tetragonal Pd3Sn(100) in #139, slab thickness = 8.1 Å; r²SCAN; surface energy γ 1.40 J m-2
rhombohedral Ti3In2(10-11) in #166, slab thickness = 3.9 Å; r²SCAN (remark: doubtful: it includes the strain energy of another functional's geometry); surface energy γ 1.43 J m-2
rhombohedral Co2AgCu(11-20) in #160, slab thickness = 7.8 Å; vdW-DF-cx (remark: doubtful: it includes the strain energy of another functional's geometry); surface energy γ 1.86 J m-2
rhombohedral CoPt2Cu(11-20) in #160, slab thickness = 6.7 Å; PBEsol; surface energy γ 2.27 J m-2
Ti2Ta5 in I4/mmm, (100) surface, 4.9 Å film; HSE06 (remark: doubtful: it includes the strain energy of another functional's geometry); surface energy γ 2.30 J m-2
Ta2Mo in I4/mmm, (110) surface, 9.1 Å film; rMS-RPBEl (remark: doubtful: it includes the strain energy of another functional's geometry); surface energy γ 2.63 J m-2
trigonal Li3AcBi2(11-20) in #164, slab thickness = 7.1 Å; PET-MAD-S 1.6 (machine-learned potential); surface energy γ 0.67 J m-2
Rh3Sn4 in R-3m, (10-11) surface, 10.5 Å film; vdW-DF-C09 (remark: doubtful: it includes the strain energy of another functional's geometry); surface energy γ 1.28 J m-2
tetragonal NbPdZn2(110) in #123, slab thickness = 6.1 Å; rMS-RPBEl (remark: doubtful: it includes the strain energy of another functional's geometry); surface energy γ 1.71 J m-2
InGa4P4Sb in Imm2, (100) surface, 6.0 Å film; PBEsol; surface energy γ 0.73 J m-2
hexagonal NbPtGe(11-20) in #187, slab thickness = 6.5 Å; LDA (remark: doubtful: it includes the strain energy of another functional's geometry); surface energy γ 1.93 J m-2
monoclinic Co2Ag3Al3(010) in #8, slab thickness = 7.2 Å; HSE03 (remark: doubtful: it includes the strain energy of another functional's geometry); surface energy γ 1.31 J m-2